First-principles data

| crystal | symmetry | method | remark | magnetization M [μ_B/atom] |
|---|---|---|---|---|
| tetragonal Sc$_{2}$Te | P4/nmm, tetragonal | DFT (r2SCAN) | the magnetic order is undecided | 0.0 |